DFT results

LDA predicts that a nitrogen atom occupying an oxygen lattice site in Bi1 O6 Sb1 Zn2 [R-3] (1 out of 18) has a calculated gap between filled and empty levels of 0.000 eV.

HISS predicts that Au2 Pd1 Sn2 [C2/c] has a calculated band gap of 0.00 eV.

r2SCAN gives a platinum atom occupying a copper lattice site in rhombohedral β-CuCNS (1 out of 8) a lattice constant a of 3.777 Å, a lattice constant c of 16.50 Å, a mean distance from the doped site to its nearest neighbour of 1.991 Å and a change in volume per atom of 0.186 %.

SevenNet-l3i5 (machine-learned potential) predicts that the (100) face of Sb1 Sc4 Te3 [I4/mmm] (14.5 Å thick film) has a surface energy of 0.28 J/m2.

r2SCAN gives I substituting for Te (next to 1 Al and 2 In) in AgIn4AlTe8 [P-42m] (12.5% I) a lattice constant a of 6.368 Å, a lattice constant c of 12.57 Å, a mean distance from the doped site to its 3 nearest neighbours of 3.016 Å and a change in volume per atom of 2.919 %.

PBEsol gives an antimony atom occupying a phosphorus lattice site in Al7 As6 P1 [Cm] (1 out of 5) a substitution energy of 1.09 eV.

PBEsol gives the (10-10) surface of Mg2Co3Ga [P63/mmc] (8.4 Å film) a mean distance to the nearest neighbour of 2.448 Å, a distance between the film's outermost nuclei of 7.086 Å and a shortest distance between two atoms of 2.232 Å.

PET-OMat-S+D3(BJ) (machine-learned potential) gives the (100) face of Gd1 K1 Te4 [P4/nbm] (10.1 Å thick film) a surface energy of 0.59 J/m2.